Calculated properties

crystal  space group  case  theory  isotropic part of the surface stress tensor (positive for tension) [N/m]
YAu3Si2  C2/m  (001) surface, ending in Au over Au and Si  r²SCAN  -0.6
TmOsB4  Pbam  (041) surface, ending in 2 B over B  r²SCAN  2.9
ZrAu3  Pmmn  (010) surface, ending in half a plane of ZrAu over 2 Au  r²SCAN  1.0
(1 0 1)-oriented Sc3P2 surface  Pnma  Sc termination above Sc and ScP2  r²SCAN  0.7
Ag2VO2(PO4)  C2/m  (2 0 1) surface plane, 2 Ag termination above O  r²SCAN  0.4
(1 1 2)-oriented Nb2AuSn surface  I4/mmm  Nb2AuSn termination above Nb2AuSn  r²SCAN  3.3
(10-10)-oriented Ca2RhAl3 surface  P63/mmc  Ca2Al termination above 2 Al  r²SCAN  1.3
(1 1 0)-oriented SrB6 surface  Pm-3m  a half layer of SrB2 termination above 2 B  r²SCAN  -0.9
(1 1 0)-oriented MnFeSi2O6 surface  C2/c  O termination above Mn  r2SCAN+U  1.8
(0 0 1)-oriented Hf2Pd2InBi surface  I-42d  a half layer of Pd termination above Hf2InBi  r²SCAN  1.7
LuCuIn  P-62m  (10-10) surface, ending in half a plane of LuCuIn over In  r²SCAN  0.9
(1 0 0)-oriented UGeS surface  P4/nmm  UGeS termination above UGeS  r²SCAN  0.9
Pt3Ge2  Pnma  (010) surface, ending in Ge over 2 Pt  r²SCAN  1.3
(1 0 0)-oriented BaPtSi3 surface  I4mm  BaPtSi3 termination above BaPtSi3  r²SCAN  1.7
(0 0 1)-oriented Eu3Bi2S4F4 surface  I4/mmm  BiS termination above S  r2SCAN+rVV10  0.0
(0 1 3)-oriented SrAu2P4 surface  Fddd  P termination above P and SrAu2  r²SCAN  0.6
(1 1 0)-oriented HoAl3 surface  Pm-3m  a half layer of Al termination above HoAl  r²SCAN  0.2
(0 0 1)-oriented K2NiF4-type Sr2CrO4 surface  -  O termination above Sr  r2SCAN+U  1.2
CaLa5Te6  C2/m  (001) surface, ending in half a plane of CaLa2 over 3 Te  r2SCAN+rVV10  0.1
(1 1 0)-oriented face-centered cubic Au surface  -  Au termination above Au  r²SCAN  1.4
(1 1 0)-oriented Np2Co2In surface  P4/mbm  a half layer of In termination above Np  r²SCAN  0.3
(1 1 1)-oriented Cr surface  Pm-3n  a half layer of Cr termination above Cr  r²SCAN  3.4
Hf2NiP  P21/m  (001) surface, ending in Hf over P  r²SCAN  -1.8
(0 0 1)-oriented alpha-ThSi2-type LaGe2 surface  -  Ge termination above La  r²SCAN  -1.1